DFT results

r2SCAN+U run on Cs₃EuCu₄(SO₄)₈ [P1, No. 1] finished: calculated density = 3.77 g cm⁻³
DD-r2SCANH with spin-orbit coupling run on NaI₃O₈ [P4̄, No. 81] finished: calculated band gap Eg = 5.7 eV